Calculated properties

compound  space group  system  method  surface formation energy [J m⁻²]
O6 Ru1 Sr2 Ti1(001) surface  P4/mmm  -  r²SCAN  1.2
Ag1 Te3(321) surface  Im3̄m  -  r²SCAN+rVV10  0.4
Al2 Ba1 S6 Si1(110) surface  P1  -  r²SCAN  0.5
α-Zr₂N₂S(011̄2) surface  -  -  r²SCAN  1.2
BaAl(BO₃)F₂ (BABF)  P6̄2c  (101̄0) surface plane  r²SCAN  0.9
Mn4 Ru1 Ta5(111) surface  P4/mmm  spin-unpolarized  r²SCAN  3.2
B2 C2 Mo3 Zr1(113) surface  Amm2  -  r²SCAN  2.5
Cd2 P1 Pb2 Sb3(311̄) surface  C2  -  r²SCAN+rVV10  0.4
CaFe2O4-type NaTi₂O₄(101) surface  -  -  r²SCAN  1.1
LiMoN2  R3m  (01-15) surface  r²SCAN  1.0
Na5GaGe2  Ibam  (100) surface  r²SCAN  0.2
Cu1 Sb3 Ti5(112̄0) surface  P6₃/mcm  -  r²SCAN  1.4
Mg1 Ni2 Si2(114) surface  I4/mmm  spin-unpolarized  r²SCAN  1.4
Os1 Pr3 Si1(011) surface  Fmmm  -  r²SCAN  0.8
Fe3 Ga1 Li4 O8(011̄2) surface  R3̄m  -  r²SCAN+U  0.9
Mn3 Os1 Ta4(001) surface  Pmmm  spin-unpolarized  r²SCAN  2.9
N2 Pr1 Ti1(010) surface  Pmmn  -  r²SCAN  1.5
As1 Sb3 Te3(0001) surface  R3m  -  r²SCAN  0.1
ordered Mg₀.₅Hg₀.₅Te(102) surface  I4̄2d  -  r²SCAN  0.3
B2 Co5 Si1(310) surface  I4/mcm  -  r²SCAN  2.6
YP₅ (yttrium pentaphosphide)  P2₁/m  (110) surface plane  r²SCAN  0.8
Fe3 Ti5(010) surface  Immm  -  r²SCAN  2.2
Cl6 Mg1(021̄) surface  P1̄  -  r²SCAN  0.1
Cd1 Cu2 Ge1 Se1 Te3(001) surface  Cm  -  r²SCAN  0.3